Simulation summary

Calculations on Fe4Ti2O9 (Cc) with DFT (r2SCAN) yield a volumetric mass density of 5.02 g/cm^3, a signed distance to the hull of all other phases (positive above) of 34 meV atom⁻¹ and an E_coh of 5.83 eV atom⁻¹.

With DFT (r2SCAN), we obtain for LiLaAlGe2 (I-4m2) a volumetric mass density of 5.22 g/cm^3, a signed distance to the hull of all other phases (positive above) of 19 meV atom⁻¹ and a total density of states (TDOS) at EF of 0.37 per eV per atom.

Calculations on Ti3Co2Ga3 (P63/mcm) with DFT (PBEsol) yield a volumetric mass density of 7.06 g/cm^3, a signed distance to the hull of all other phases (positive above) of 146 meV atom⁻¹ and a total density of states (TDOS) at EF of 1.42 per eV per atom.

With DFT (r2SCAN), we obtain for Mg2Ti5C3 (R-3m) a volumetric mass density of 3.73 g/cm^3, a signed distance to the hull of all other phases (positive above) of 32 meV atom⁻¹, an E_coh of 5.61 eV atom⁻¹ and a total density of states (TDOS) at EF of 0.48 per eV per atom.

Calculations on Ti10Ga3Sb3 (Fmm2) with DFT (r2SCAN) yield a volumetric mass density of 6.32 g/cm^3, a signed distance to the hull of all other phases (positive above) of 3 meV atom⁻¹, an E_coh of 4.52 eV atom⁻¹ and a total density of states (TDOS) at EF of 0.58 per eV per atom.

With DFT (r2SCAN), we obtain for MnFeIn2 (P4/mmm) a volumetric mass density of 8.14 g/cm^3, a signed distance to the hull of all other phases (positive above) of 126 meV atom⁻¹, an E_coh of 3.08 eV atom⁻¹ and a total density of states (TDOS) at EF of 0.63 per eV per atom.

Calculations on SnTe (Pnma) with r²SCAN+rVV10 yield a volumetric mass density of 6.35 g/cm^3, a signed distance to the hull of all other phases (positive above) of 13 meV atom⁻¹ and an E_coh of 3.26 eV atom⁻¹. When SnTe (Fm-3m) is measured, the cohesive energy is 568 kJ/mol (heats of formation). When SnTe (NaCl type, Fm-3m) is measured, the density is 6.43 g/cm³.

Calculations on HfSe (P-6m2) with r²SCAN+rVV10 yield a volumetric mass density of 11.18 g/cm^3, a signed distance to the hull of all other phases (positive above) of -70 meV atom⁻¹, an E_coh of 6.07 eV atom⁻¹ and a total density of states (TDOS) at EF of 0.06 per eV per atom.

With r²SCAN+rVV10, we obtain for chalcopyrite AgAlS2 (I-42d) a volumetric mass density of 3.94 g/cm^3 and an E_coh of 4.17 eV atom⁻¹. In the lab, it shows a density of 3.94 g/cm³ (chalcopyrite).

With r²SCAN+U, we obtain for Ca2CrO4 (Pna21) a volumetric mass density of 3.65 g/cm^3 and a signed distance to the hull of all other phases (positive above) of 28 meV atom⁻¹.

With DFT (r2SCAN), we obtain for Nb5As4 (I4/m) a volumetric mass density of 7.46 g/cm^3, a signed distance to the hull of all other phases (positive above) of 30 meV atom⁻¹, an E_coh of 5.56 eV atom⁻¹ and a total density of states (TDOS) at EF of 0.34 per eV per atom.

Calculations on Ta4MoC4 (I4/m) with DFT (r2SCAN) yield a volumetric mass density of 13.46 g/cm^3, a signed distance to the hull of all other phases (positive above) of -10 meV atom⁻¹, an E_coh of 8.17 eV atom⁻¹ and a total density of states (TDOS) at EF of 0.24 per eV per atom.

With r²SCAN+U, we obtain for CaNi2F6 (P-31m) a volumetric mass density of 3.95 g/cm^3 and a signed distance to the hull of all other phases (positive above) of 15 meV atom⁻¹.

With r²SCAN+rVV10, we obtain for Bi2Sn2Te5 (P-3m1) a volumetric mass density of 7.11 g/cm^3, a signed distance to the hull of all other phases (positive above) of 3 meV atom⁻¹ and an E_coh of 3.00 eV atom⁻¹.

With DFT (r2SCAN), we obtain for Na2BaSi2O6 (P21) a volumetric mass density of 3.60 g/cm^3, a signed distance to the hull of all other phases (positive above) of 8 meV atom⁻¹ and an E_coh of 5.64 eV atom⁻¹.

Calculations on CaPtGe (P213) with DFT (r2SCAN) yield a volumetric mass density of 7.60 g/cm^3, a signed distance to the hull of all other phases (positive above) of 41 meV atom⁻¹, an E_coh of 4.82 eV atom⁻¹ and a total density of states (TDOS) at EF of 0.19 per eV per atom.

With DFT (r2SCAN), we obtain for Mg4TeS3 (Pm-3m) a volumetric mass density of 3.33 g/cm^3, a signed distance to the hull of all other phases (positive above) of 143 meV atom⁻¹ and an E_coh of 3.63 eV atom⁻¹.

Calculations on BiScSe3 (Pnma) with rev-vdW-DF2 yield a volumetric mass density of 6.14 g/cm^3 and a signed distance to the hull of all other phases (positive above) of 26 meV atom⁻¹.

Calculations on perovskite GdScO3 with DFT (r2SCAN) yield a volumetric mass density of 6.65 g/cm^3, a signed distance to the hull of all other phases (positive above) of -6 meV atom⁻¹ and an E_coh of 7.10 eV atom⁻¹. Experiment gives GdScO3 (Pnma) a density of 6.638 g/cm³ (perovskite, from unit-cell volume).

Calculations on NaSrTeF (P4/nmm) with r²SCAN+rVV10 yield a volumetric mass density of 4.38 g/cm^3, a signed distance to the hull of all other phases (positive above) of 53 meV atom⁻¹ and an E_coh of 4.09 eV atom⁻¹.

Calculations on Ca2Co2Rh3B4 (Fmmm) with DFT (r2SCAN) yield a volumetric mass density of 6.44 g/cm^3, a signed distance to the hull of all other phases (positive above) of 41 meV atom⁻¹, an E_coh of 5.47 eV atom⁻¹ and a total density of states (TDOS) at EF of 0.35 per eV per atom.

Calculations on rock-salt LiCl (Fm-3m) with DFT (r2SCAN) yield a volumetric mass density of 2.11 g/cm^3, a signed distance to the hull of all other phases (positive above) of -2017 meV atom⁻¹ and an E_coh of 3.51 eV atom⁻¹. Experiment gives it a density of 2.074 g/cm³ (rock salt, 300 K, X-ray density) and a cohesive energy of 3.65 eV per atom (from formation heats).

With DFT (r2SCAN), we obtain for Sc2ZrN3 (P-3m1) a volumetric mass density of 5.33 g/cm^3, a signed distance to the hull of all other phases (positive above) of 11 meV atom⁻¹, an E_coh of 6.82 eV atom⁻¹ and a total density of states (TDOS) at EF of 0.16 per eV per atom.

Calculations on SnSb2Te3 (P3m1) with r²SCAN+rVV10 yield a volumetric mass density of 6.42 g/cm^3, a signed distance to the hull of all other phases (positive above) of 5 meV atom⁻¹, an E_coh of 2.92 eV atom⁻¹ and a total density of states (TDOS) at EF of 0.02 per eV per atom.